KInO2 (R-3m), gap: own, wavelength: 589, thickness: 500 by r²SCAN with independent particles and r²SCANh's gap, where absorption reaches 1 per μm (remark: by direct transitions alone, 0.41 eV above the indirect gap) → photon energy at which the absorption coefficient reaches 1 μm⁻¹ 4.09 eV
cadmium metagermanate (C2/c) by r²SCAN with independent particles and HSE06's gap, where absorption reaches 1 per μm (remark: by direct transitions alone, 0.50 eV above the indirect gap) → photon energy at which the absorption coefficient reaches 1 μm⁻¹ 3.82 eV
WLuO4 (P2/c) by r²SCAN+U with independent particles and r²SCAN+U's gap, where absorption reaches 1 per μm (remark: by direct transitions alone, 0.34 eV above the indirect gap) → photon energy at which the absorption coefficient reaches 1 μm⁻¹ 1.87 eV
Cu2SiTe3 (Cc), gap: own, wavelength: 589, thickness: 500 by r²SCAN with independent particles and r²SCANh's gap, where absorption reaches 1 per μm (remark: by direct transitions alone, 0.14 eV above the indirect gap) → photon energy at which the absorption coefficient reaches 1 μm⁻¹ 1.08 eV
InZn2AgSe4 (Pmn2_1), gap: HSE06, wavelength: 1550, thickness: 500 by r²SCAN+rVV10 with independent particles and HSE06's gap, where absorption reaches 1 per μm → photon energy at which the absorption coefficient reaches 1 μm⁻¹ 1.68 eV
V2MgO5 (Cmcm) by r²SCAN+U with independent particles and r²SCAN+U's gap, where absorption reaches 1 per μm (remark: by direct transitions alone, 0.17 eV above the indirect gap) → photon energy at which the absorption coefficient reaches 1 μm⁻¹ 2.42 eV
Ba2Lu2O5 (Ima2) by r²SCAN with independent particles and HSE06's gap, where absorption reaches 1 per μm (remark: 0.76 eV above the gap) → photon energy at which the absorption coefficient reaches 1 μm⁻¹ 4.56 eV
Cs2KMoBr6 (Fm-3m) by r²SCAN+U+rVV10 with independent particles and r²SCAN+U+rVV10's gap, where absorption reaches 1 per μm (remark: 0.78 eV above the gap) → photon energy at which the absorption coefficient reaches 1 μm⁻¹ 4.08 eV
ZnBa2Sb2 (Ibam) by an independent-particle absorption spectrum (r²SCAN+rVV10, shifted to G0W0's gap) (remark: by direct transitions alone, 0.29 eV above the indirect gap) → photon energy at which the absorption coefficient reaches 1 μm⁻¹ 1.26 eV
GaInZnSe4 (I-4), gap: own, wavelength: 589, thickness: 500 by r²SCAN with independent particles and r²SCANh's gap, where absorption reaches 1 per μm → photon energy at which the absorption coefficient reaches 1 μm⁻¹ 2.32 eV
Bi2O5Te (Aem2), gap: HSE06, wavelength: 589, thickness: 500 by r²SCAN with independent particles and HSE06's gap, where absorption reaches 1 per μm → photon energy at which the absorption coefficient reaches 1 μm⁻¹ 3.68 eV
orthorhombic gadolinium scandate by r²SCAN with independent particles and HSE06's gap, where absorption reaches 1 per μm → photon energy at which the absorption coefficient reaches 1 μm⁻¹ 6.28 eV
cobalt dititanate (Cmcm), gap: HSE06, wavelength: 589, thickness: 500 by r²SCAN+U with independent particles and HSE06's gap, where absorption reaches 1 per μm (remark: 0.40 eV above the gap) → photon energy at which the absorption coefficient reaches 1 μm⁻¹ 3.58 eV
CuHgInTe3 (Cc) by r²SCAN with independent particles and HSE06's gap, where absorption reaches 1 per μm → photon energy at which the absorption coefficient reaches 1 μm⁻¹ 0.83 eV
Ba2GeTe2Se2 (P21/m) by r²SCAN with independent particles and HSE06's gap, where absorption reaches 1 per μm (remark: 0.52 eV above the gap) → photon energy at which the absorption coefficient reaches 1 μm⁻¹ 2.06 eV
Ti9SnO20 (C2/m) by r²SCAN with independent particles and HSE06's gap, where absorption reaches 1 per μm (remark: by direct transitions alone, 0.55 eV above the indirect gap) → photon energy at which the absorption coefficient reaches 1 μm⁻¹ 4.07 eV